Calculated properties

We ran r²SCAN+rVV10 shifted to the HSE06 gap on gamma-indium(III) sulfide and found that its n⊥c (λ = 589 nm) is 2.93 and its n (E ∥ c, λ = 589 nm) is 2.95. When In2S3 (γ, P-3m1) is measured, the refractive index is 3.06 (300 K, As-doped). We ran r2SCAN meta-GGA on CuPtRuTa in F4̄3m and found that its minimum Ru–Cu interatomic distance is 2.66 Å and its minimum Ta–Pt interatomic distance is 2.66 Å. We ran HSE06 hybrid DFT on F₅H₈InN₂ in C2/c and found that its calculated band gap is 7.3 eV. We ran r²SCAN+U on Ba2Cu2RhO6 in C2/m and found that its cell volume per atom is 14 Å^3/atom.